Calculated properties

1. RbKZn2F6 (space group Fm-3m): PBE+D2 (remark: doubtful: it includes the strain energy of another functional's geometry) energy of mixing from KZnF3 and RbZnF3 in the Pm-3m structure 3.087 meV/atom